First-principles data

When a free-standing (100) film of 6 cation layers cut from polar orthorhombic (Pca21) HfO2 (polar axis c, 1×2 cell, bare, doped with 2 Sm for Hf and 1 O vacancy per 51 Å² cell, dopants in the second cation layer) is calculated with PBEsol on r2SCAN+rVV10 geometries (remark: the same calculation in r2SCAN+rVV10 missed its lab check; the doped film is only metastable with the dopants in the middle; includes a rearrangement of a face with the dopants in the middle), the segregation energy from the film center, negative if favorable is -0.226 eV per Sm.